- ordered WS<sub>1.5</sub>Te<sub>0.5</sub>, 2D sheet: HISS (remark: doubtful: the k-mesh, or the interpolation on it, may be too coarse) ionization energy 6.41 eV
- SrPuO4 (R-3m), (11-20) surface, 7.8 Å film: HSE06 ionization energy 5.15 eV